surface reaction HCN_ads → CH_ads + N_ads on Ru(0001) with 5.9 × 10¹⁴ cm⁻² of preadsorbed N, surface cell area 1.02 nm² by harmonic transition-state theory on RPBE//rev-vdW-DF2 (remark: the barrier may be too high, as the path starts above the reactants' lowest state) → log10(k_f/s⁻¹) at 200 °C 0.4, log10(k_f/s⁻¹) at 300 °C 2.5, log10(k_f/s⁻¹) at 400 °C 4.1, log10 of the site-normalized backward rate constant in s⁻¹ at unit coverages, 300 °C -0.1
formation of MoO2(NH3)* and Cl* from MoO2(NH3)Cl* on the Mo/N-terminated β-Mo2N(001) slab by harmonic transition-state theory on rev-vdW-DF2 (remark: this method missed its lab check on barriers; the barrier may be too low, as DFT didn't follow the whole path) → log10(k_f/s⁻¹) at 200 °C 8.1, log10(k_f/s⁻¹) at 300 °C 8.9, log10(k_f/s⁻¹) at 400 °C 9.5, log10 of the site-normalized backward rate constant in s⁻¹ at unit coverages, 300 °C 5.3
the reaction CH3C(CH2)(CH3)NH2* → CH3C(CH)(CH3)NH2* + H* on Mo(110) by harmonic transition-state theory on RPBE//rev-vdW-DF2 → log10(k_f/s⁻¹) at 200 °C 8.2, log10(k_f/s⁻¹) at 300 °C 9.0, log10(k_f/s⁻¹) at 400 °C 9.7, log10 of the site-normalized backward rate constant in s⁻¹ at unit coverages, 300 °C 3.7
the reaction CH3CH2CH3* → CH3CH2CH2* + H* on Ni/Si-terminated NiSi(010) (axes b < a < c) by harmonic transition-state theory on optB88-vdW//rev-vdW-DF2 (remark: the same calculation in rev-vdW-DF2 missed its lab check on barriers) → log10(k_f/s⁻¹) at 200 °C -1.1, log10(k_f/s⁻¹) at 300 °C 1.1, log10(k_f/s⁻¹) at 400 °C 2.7, log10 of the site-normalized backward rate constant in s⁻¹ at unit coverages, 300 °C -2.6, reactive sticking coefficient at 300 °C (log10) -10.8
TiBr4* + AlCl3* -> AlBrCl3* + TiBr3* on γ-TiAl(110) with Al termination by harmonic transition-state theory on r2SCAN+rVV10//rev-vdW-DF2 (remark: the same calculation in rev-vdW-DF2 missed its lab check on barriers; close to its periodic image, so may depend on the cell's size; the slab's lower magnetic state isn't used; further bonds break past the saddle) → log10 k_fwd (s⁻¹ per site, unit coverages) at 200 °C 2.3, log10 k_fwd (s⁻¹ per site, unit coverages) at 300 °C 4.0, log10 k_fwd (s⁻¹ per site, unit coverages) at 400 °C 5.2
SiH4* + I* -> SiH3* + HI* step on the Si-terminated TaSi2(10-12) slab by harmonic transition-state theory on RPBE//rev-vdW-DF2 (remark: the surface itself rearranges; the barrier may be far too high, as the path may not begin at the reactant's lowest pose) → log10 k_fwd (s⁻¹ per site, unit coverages) at 200 °C 0.1, log10 k_fwd (s⁻¹ per site, unit coverages) at 300 °C 2.6, log10 k_fwd (s⁻¹ per site, unit coverages) at 400 °C 4.3
CHCHCCCH* → CHCCCH* + CH* on Si-terminated IrSi(011) (lattice parameters b < a < c) by harmonic transition-state theory on RPBE//rev-vdW-DF2 → log10(k_f/s⁻¹) at 200 °C -6.6, log10(k_f/s⁻¹) at 300 °C -3.2, log10(k_f/s⁻¹) at 400 °C -0.8, log10 of the site-normalized backward rate constant in s⁻¹ at unit coverages, 300 °C 10.0
CH2CO(ads) → CH2(ads) + CO(ads) on W(110) by harmonic transition-state theory on optB88-vdW//rev-vdW-DF2 (remark: the same calculation in rev-vdW-DF2 missed its lab check on barriers) → log10(k_f/s⁻¹) at 200 °C 5.2, log10(k_f/s⁻¹) at 300 °C 6.6, log10(k_f/s⁻¹) at 400 °C 7.6, log10 of the site-normalized backward rate constant in s⁻¹ at unit coverages, 300 °C 4.4, reactive sticking coefficient at 300 °C (log10) 0.0